Calculated properties

diamond cubic elemental silicon, complex of B at a substitutional site and Ga at a substitutional site (BSi–GaSi), charge -1, spin 1/2, about C3v symmetry, nucleus: Si with 1 B at 2.05 Å and 3 Si at 2.39 to 2.40 Å, 2.05 Å from the atom with the most spin, mean of 3 alike by HSE (remark: probably depends on the cell's size; rough, as it's sensitive to the k-mesh; the isotropic part lacks core polarization) => ²⁹Si HFC A$_{xx}$ (principal value of smallest magnitude) 7.77 MHz, median-magnitude eigenvalue of A(²⁹Si) 11.8 MHz, ²⁹Si HF tensor principal value A$_{ii}$ (largest in magnitude) 12.6 MHz
4H-carborundum, complex of substitutional Al on the Si site and the C self-interstitial ($\mathrm{Al_{Si}}$–$\mathrm{C_{i}}$), 4H polytype, charge 0, spin 1/2, on the quasi-cubic site of Si, about Cs symmetry, nucleus: Si with 4 C at 1.80 to 1.86 Å, 1.8 Å from the atom with the most spin, mean of 2 alike by HSE (remark: the isotropic part lacks core polarization) => ²⁹Si HFC A$_{xx}$ (principal value of smallest magnitude) -75.3 MHz, median-magnitude eigenvalue of A(²⁹Si) -76.0 MHz, ²⁹Si HF tensor principal value A$_{ii}$ (largest in magnitude) -111 MHz
beta-Si3N4 (P63/m), Mg on Si's site next to O on N's site, charge 0, spin 1/2, on the N site with 3 Si at a mean 1.74 Å, about C1 symmetry, nucleus: Si with 4 N at 1.72 to 1.74 Å, 1.74 Å from the atom with the most spin, the lower in isotropic coupling's size of 2 such by HSE (remark: the isotropic part lacks core polarization) => ²⁹Si HFC A$_{xx}$ (principal value of smallest magnitude) 26.9 MHz, median-magnitude eigenvalue of A(²⁹Si) 27.1 MHz, ²⁹Si HF tensor principal value A$_{ii}$ (largest in magnitude) 28.1 MHz
alpha-quartz SiO2 (P3221), N on O's site, charge 0, spin 1/2, about C1 symmetry, nucleus: Si with 3 O at 1.61 to 1.62 Å and 1 N at 1.70 Å, 1.7 Å from the atom with the most spin, mean of 2 alike by HSE (remark: the isotropic part lacks core polarization) => ²⁹Si HFC A$_{xx}$ (principal value of smallest magnitude) 36.8 MHz, median-magnitude eigenvalue of A(²⁹Si) 38.4 MHz, ²⁹Si HF tensor principal value A$_{ii}$ (largest in magnitude) 39.9 MHz
sinoite (disilicon dinitride oxide), missing Si atom (VSi), charge +1, spin 1/2, about C1 symmetry, nucleus: Si with 1 O at 1.62 Å and 3 N at 1.71 to 1.74 Å, 3.49 Å from the atom with the most spin by HSE (remark: the state is in doubt; the isotropic part lacks core polarization) => ²⁹Si HFC A$_{xx}$ (principal value of smallest magnitude) 6.54 MHz, median-magnitude eigenvalue of A(²⁹Si) 7.31 MHz, ²⁹Si HF tensor principal value A$_{ii}$ (largest in magnitude) 7.64 MHz
zinc-blende Si$_{0.5}$Ge$_{0.5}$ (F-43m, No. 216), Ge self-interstitial ($\mathrm{Ge_{i}}$), an ordered alloy, charge +1, spin 1/2, about Cs symmetry, nucleus: Si with 4 Ge at 2.40 to 2.51 Å and 1 Si at 2.44 Å, 2.44 Å from the atom with the most spin, mean of 2 alike by HSE (remark: this charge is never the stable one; the isotropic part lacks core polarization) => ²⁹Si HFC A$_{xx}$ (principal value of smallest magnitude) -41.3 MHz, median-magnitude eigenvalue of A(²⁹Si) -42.2 MHz, ²⁹Si HF tensor principal value A$_{ii}$ (largest in magnitude) -48.1 MHz